Computed values

- MnCoNi6 (space group C2/m, no. 12), H_i^0 defect, 32-atom cell, from the pure elements: GGA-PBEsol defect formation energy -0.1 eV
- MnAu2Al (space group P4/mmm, no. 123), Vac_Mn^0 defect, 32-atom cell, from the pure elements: r²SCAN (remark: not the ground state) defect formation energy 0.7 eV
- Y6GaSn2 (space group P-62m, no. 189), Ga_Sn^0 defect, 27-atom cell, from the pure elements: HSE (remark: doubtful: it includes the strain energy of another functional's geometry) defect formation energy 0.8 eV
- Mg3Y3CuSi2 (space group P-62m, no. 189), Mg_Si^0 defect, 27-atom cell, from the pure elements: HSE (remark: doubtful: it includes the strain energy of another functional's geometry) defect formation energy 2.7 eV
- Cd8Se3Te5 (space group Cm, no. 8), Vac_Te^0 defect (site 1 of 3), 32-atom cell, from the pure elements: SCAN (remark: doubtful: it includes the strain energy of another functional's geometry) defect formation energy 2.5 eV
- BaO8Cl2 (space group Fddd, no. 70), Vac_Ba^0 defect, 44-atom cell, from the pure elements: GGA-PBEsol defect formation energy 11.2 eV
- Cu6MnWSe8 (space group P-4m2, no. 115), Vac_Se^0 defect (next to 3 Cu and 1 Mn), 32-atom cell, from the pure elements: HSE (remark: doubtful: it includes the strain energy of another functional's geometry) defect formation energy 0.8 eV
- NbMo3SSe7 (space group P3m1, no. 156), Cu_i^0 defect, 36-atom cell, from the pure elements: r²SCAN (remark: doubtful: it includes the strain energy of another functional's geometry) defect formation energy 0.4 eV
- CaPt2B2C (space group I4/mmm, no. 139), Pt_B^0 defect, 30-atom cell, from the pure elements: SOGGA (remark: doubtful: it includes the strain energy of another functional's geometry) defect formation energy 2.8 eV
- Eu2SO6 (space group C2/c, no. 15), Vac_O^0 defect (site 3 of 3), 36-atom cell, from the pure elements: HSE (remark: doubtful: it includes the strain energy of another functional's geometry) defect formation energy 4.2 eV
- TiNi2Si2 (space group I4/mmm), neutral Ni vacancy, 25-atom cell, from the pure elements: HSE (remark: doubtful: it includes the strain energy of another functional's geometry) defect formation energy 1.3 eV
- Sr2Zn4Ga3Ge (space group C222), neutral Ga-on-Zn antisite (site 1 of 3), 30-atom cell, from the pure elements: PET-MAD-S 1.6 (machine-learned potential) defect formation energy -0.3 eV